[LDA] GaAl2Sb3 (space group No. 156), neutral V_Ga (site 2 of 2), supercell size: 36 atoms, reference: pure elements (remark: doubtful: it includes the strain energy of another functional's geometry): energy of formation = 2.35 eV